Simulation summary

At the r2SCAN+U level, O3-NiO2 shows a volume of 10 Å³ per atom.